DFT results

formula, symmetry, method, a [Å], b [Å], lattice constant c [Å], theoretical density [g/cm3], mean distance to the closest neighbouring atom [Å], "∠(a, c) of the conventional cell [deg]"
CoAuBi4, C2/m, rev-vdW-DF2, 13.10, 3.346, 7.105, 12.09, 2.903, 105.6